Calculated properties

tantalum platinum sulfide TaPtS4, 2D form by PET-OMAD-S (machine-learned potential) (remark: doubtful: the cell and its end members may not have kept one structure) -> ΔE_mix vs. isostructural 2D TaS2 and 2D PtS2 120.8 meV/atom